DFT results

- an adatom of Hf on free-standing monolayer 2H-WSe2: HSE06 (remark: the same atoms are lower as another defect; such sites, shapes and spins missed their lab check) height of the Hf atom above the sheet's outer atomic plane (charge +1) 1.80 Å, Bader charge of the Hf atom (charge +1) 1.02 e, net spin moment (charge 0) 2 μB, distance from the Hf atom to its nearest neighbour, Se (charge 0) 2.68 Å, height of the Hf atom above the sheet's outer atomic plane (charge 0) 1.89 Å, Bader charge of the Hf atom (charge 0) 0.75 e